Simulation summary

DFT-PBEsol run on RbHgScF6 (space group #149), +1.2% [11-20] uniaxial strain finished: V/N = 19.2 Å3/atom
DFT (LDA) run on Cs2AgIrCl6 (space group #225) finished: V/N = 24.0 Å3/atom
r²SCAN+rVV10 run on ordered Hf0.2Ti0.8Se2 (space group #164) finished: V/N = 22.7 Å3/atom
r²SCAN+SOC run on Pd8TeS (space group P-4), -1.6% biaxial strain in the (001) plane finished: V/N = 15.9 Å3/atom
DFT-PBEsol run on MnCoTe (space group F-43m) finished: V/N = 16.0 Å3/atom
LAK run on TiNbMoAl (space group P4mm) finished: V/N = 17.0 Å3/atom
r²SCAN+rVV10 run on Hg6SSe4Te (space group #156) finished: V/N = 29.4 Å3/atom
DFT (LDA) run on Au2PdZn (space group #123) finished: V/N = 15.0 Å3/atom